DFT-r2SCAN predicts that InVO4 (Cmmm, no. 65) has an electron effective mass of 0.95 m_e.